Computed values

Within r2SCAN, Ca2CuNiN2 (P4_2/mnm, #136) is found to have a magnetic moment of 0.17 μB/atom.

Within r2SCAN, La3Au4Ge4 (Immm, #71) is found to have a mass density of 10.20 g/cm^3, an energy above the lowest-energy combination of other phases of 39 meV/atom, a cohesion energy of 4.50 eV atom⁻¹ and a D(EF) of 0.26 per eV per atom.

ZnAl2O4 spinel (Fd-3m) was studied in the study of doping limits (r²SCAN, against HSE06's band edges), where its p-type Fermi-level pinning energy above the valence-band maximum equals 1.80 eV and its n-type doping limit below the CBM equals 0.60 eV.

MgBe2O3 (Cmc2_1, #36) was studied in r2SCAN, where its volume equals 8.2 Å³/atom.